Computed values

According to TASK, Hf₃Rh₂PdGaAl₂(010) surface (Amm2) (18.6 Å slab) has a density of states within about 0.2 eV of the Fermi level of 0.465 states/eV per atom.
According to r²SCAN, indium incorporated on the cadmium sublattice in Mg₂Cd₂ZnTe₅ (I4̄m2) (10% In doping) (remark: doubtful: the moment doesn't fit the electron count, so bands are partly filled on this k-mesh) has a net spin moment of the cell of 0.750 μB and a largest spin moment on one atom of 0.181 μB.